| Crystal | Functional | Remark | Result |
|---|---|---|---|
| cleavage of hydrogen from surface-bound SiHF, with SiF and H both staying adsorbed, on TaSi2(10-12) terminated by silicon | rev-vdW-DF2 | - | TS Si···H distance (bond cleavage) 2.00 Å; imaginary frequency of the transition state (magnitude, rigid slab) 326 cm-1; Bader charge on the adsorbate in the transition state (net) -0.50 e; zero-point vibrational energy correction to the forward reaction barrier -0.06 eV |
| dissociation of adsorbed SiCl3N(CH3)2 into adsorbed SiCl2N(CH3)2 and an adsorbed Cl atom on Si-terminated MnP-type RhSi(011) (axes b < a < c) | optB88-vdW//rev-vdW-DF2 | the same calculation in rev-vdW-DF2 missed its lab check | Ea from the adsorbed reactant 0.50 eV; TS energy vs. gas-phase reactant -0.61 eV |